We ran DFT-HSE06 on Na₂BiNpSe₄ in P2/m and found that its calculated band gap is 1.60 eV.
We ran DFT-HSE06 on AlCrNbO₆ in P4₂nm and found that its calculated band gap is 1.65 eV.
We ran DFT-HSE06 on C₇H₉AuN₄S₂ in P1̄ and found that its calculated band gap is 3.52 eV.
When Bi2MnPd3O8 in P-1 is calculated with DFT-HSE06, the calculated band gap is 0.00 eV.
When AgCuHgGeTe₄ in I4̄ is calculated with DFT-HSE06, the calculated band gap is 0.24 eV.
When K₃InO₃ in P1̄ is calculated with DFT-HSE06, the calculated band gap is 3.40 eV.
When Ba₂PtS₃ in Immm is calculated with DFT-HSE06, the calculated band gap is 0.16 eV.
When SbP2O7 in P21 is calculated with DFT-HSE06, the calculated band gap is 1.18 eV.
We ran DFT-HSE06 on C₁₄H₁₈N₂S₆ in P1̄ and found that its calculated band gap is 1.67 eV.
We ran DFT-HSE06 on MgSbS2I in C2/m and found that its calculated band gap is 2.01 eV.
We ran DFT-HSE06 on LiTlZnSe2 in C2/m and found that its calculated band gap is 2.13 eV.
We ran r2SCAN+rVV10 on HoYNBr₃ in C2/m (remark: 4f levels left out) and found that its calculated band gap is 2.13 eV.
We ran DFT-HSE06 on Na3FeIn2O6 in C2/m and found that its calculated band gap is 3.59 eV.
When Ca₂CrNbO₆ in P2₁/c is calculated with GW (G₀W₀@r2SCAN), the calculated band gap is 3.05 eV.
We ran DFT-HSE06 on Ni₂GaSeS₂ in P1 and found that its calculated band gap is 1.23 eV.
When Sr₂GdCu₂GaO₇ in Ima2 is calculated with DFT-HSE06, the calculated band gap is 2.75 eV.
When SrAgFe₂Cl₈ in C2/m is calculated with DFT-HSE06, the calculated band gap is 1.38 eV.
When Na4U3HfN8 in R-3m is calculated with DFT-r2SCAN, the calculated band gap is 0.56 eV.
We ran r2SCAN+rVV10 on CsLaMgTe₃ in Cmcm and found that its calculated band gap is 2.19 eV.
We ran DFT-HSE06 on RbCaZnCl₅ in C2/c and found that its calculated band gap is 6.23 eV.
We ran DFT-HSE06 on ZnSnSbAs in R3m and found that its calculated band gap is 0.42 eV.
When Ag₂ZnSiTe₄ in I4̄ is calculated with DFT-HSE06, the calculated band gap is 1.56 eV.
We ran DFT-HSE06 on Na₃Zn₂O₄ in Pnnm and found that its calculated band gap is 0.00 eV.
We ran DFT-HSE06 on Pb3ZrTi2O9 in Pmm2 and found that its calculated band gap is 3.39 eV.